crystal; space group; system; method; remark; result
the gas-phase ion-pair formation e⁻ + HfCl3(NEt2) → HfCl2(NEt2)⁺ (rearranged) + Cl⁻ + e⁻; -; -; B2GP-PLYP-D3(BJ)//ωB97X-D3(BJ); not checked against measurements; thermochemical threshold at 0 K 8.12 eV
Si; Fd-3m; recoiling Si atom, bonded to 4 Si, 144-atom cell at 0 K, kicked along [1 0.47 0.85], 16° from pointing at a bonded neighbour, on a line that passes 0.7 Å from the Si atom 2.3 Å ahead, one trajectory after a recoil of 14.3 eV; r2SCAN molecular dynamics; -; "kinetic energy of the primary knock-on atom at 37.02 fs 1.00 eV; kinetic energy of the primary knock-on atom at 54.63 fs 0.32 eV; kinetic energy of the primary knock-on atom at 86.34 fs 0.02 eV"